First-principles data

DD-PBE0 on HSE06 geometries predicts that the complex formed by W substituting for Hf and an O vacancy defect in monoclinic HfO2 (P2_1/c, monoclinic) (charge -2, spin 1, on the O site with 3 Hf at a mean 2.08 Å, about C1 symmetry, nucleus: Hf with 6 O at 2.07 to 2.40 Å and 1 W at 2.77 Å, 2.77 Å from the atom with the most spin) (remark: the ground state is unsure) has a ∫(ρ↑ − ρ↓) dV over the atom's Voronoi cell of 0.111 electrons.